LAK on r2SCAN geometries run on amorphous InGaZnO4 with a low mass density of 5.53 g cm⁻³, H atom (neighbours Ga at 1.58 Å (which has 3 O); nearest O at 2.44 and 2.61 Å) at an O vacancy holding one H (charge 0; as H on metal; the missing O was bonded to 1 In, 2 Ga and 1 Zn; nearest metals Ga at 1.8 Å, In at 2.5 Å, Ga at 2.6 Å, Zn at 2.6 Å and Zn at 3.3 Å) (remark: not checked against measurements; a learned potential made the glass; it may ionize in a larger cell; this form is never the stable one in HSE06) finished: ¹H isotropic hyperfine coupling constant = 13.5 MHz, principal ¹H hyperfine coupling constant of least magnitude = 11.7 MHz, ¹H hyperfine coupling tensor principal component (intermediate in magnitude) = 12.6 MHz, principal ¹H hyperfine coupling constant of greatest magnitude = 16.1 MHz